Computed values

At the DFT-r2SCAN level, SrZnSi (P63/mmc) shows an electrical resistivity of a square nanowire 8 nm wide at room temperature (r2SCAN) of 111.5 μΩ-cm.
At the DFT-HSE06 level, NaPb2SbTe4 (Cm) shows a calculated energy band gap of 1.16 eV.
At the DFT-r2SCAN level, intermetallic Ba2Pd (Pnma) shows a current spin polarization (I_maj − I_min)/(I_maj + I_min) of 0.0 %, a lowest intraband plasma frequency over all polarization directions of 1.48 eV, a largest principal value of the plasma frequency tensor of 2.54 eV, a ρλ of 34.4 10⁻¹⁶ Ω m², a minimum ρλ over the transport axes of 26.5 10⁻¹⁶ Ω m² and a resistivity–mean free path product along the least favorable axis of 63.9 10⁻¹⁶ Ω m².
According to r2SCAN+rVV10, F1 Nb1 O2 (Cc) (remark: without LO-TO splitting) has a highest-frequency Γ mode without LO–TO splitting of 988 1/cm.
At the r2SCAN+rVV10 level, cesium titanium oxide (Cs2Ti2O5) (C2/m) shows a net spin moment of 0.00 μB per atom.
According to r2SCAN+rVV10, InSeBr (P3m1) has a heat of formation of -0.79 eV atom⁻¹.
At the r2SCAN+rVV10 level, rubidium bismuth sulfide (RbBiS2) (P2_1/c) shows a volume per atom of 31.3 A^3/atom.
At the r2SCAN+rVV10 level, silver niobium sulfide (AgNbS2) (P6_3/mmc) shows a net spin moment of 0.00 μB per atom.
At the PBEsol, quasi-harmonic to first order level, Hg1 In1 Sb1 Te1 (R3m) shows an average linear thermal expansion coefficient at room temperature (PBEsol) of 5.7 ×10⁻⁶ K⁻¹, a mean linear CTE (300–1000 K, PBEsol) of 6.0 ×10⁻⁶ K⁻¹, an average Grüneisen parameter at room temperature (PBEsol) of 0.60 and a PBEsol temperature derivative of pressure at constant volume at room temperature of 0.70 MPa/K.
According to DFT-r2SCAN, rubidium tantalum oxide (RbTaO3) (R3m) has a crystallographic density Dx of 7.87 g/cm³, an energy above the convex hull of competing phases of 21 meV atom⁻¹ and a cohesive energy of 6.28 eV atom⁻¹.
At the DFT-r2SCAN level, monazite-type BiPO4 (P2_1/c) shows a modulus of rigidity (G) of 49 GPa and a modulus of elasticity in tension of 128 GPa.
At the r2SCAN+rVV10 with independent particles and HSE06's gap, at long wavelengths level, Mo1 P4 Si2 (P6_3/mmc) shows an independent-particle birefringence Δn in the long-wavelength limit of 0.423 and a static refractive index in the independent-particle approximation of 3.58.
At the at 0 K, r2SCAN+rVV10 level, lithium molybdenum oxide (Li4MoO5) (Cc) shows a maximum rij^S of 17.82 pm/V, a maximum clamped electro-optic figure of merit n³r of 150.6 pm/V and a highest ratio of constant-strain n³r to relative permittivity along the field of 5.80 pm/V.
At the r2SCAN+rVV10 level, intermetallic KNa2Li2Bi4 (I4mm) shows a net spin moment of 0.00 μB per atom.
At the DFT-r2SCAN level, erbium hafnium oxide (Er4Hf3O12) (P-1) shows a volume per atom of 12.8 A^3/atom.
According to DFT-PBEsol, intermetallic LiNi2Sn2 (P-6m2) has a net spin moment of 0.00 μB per atom.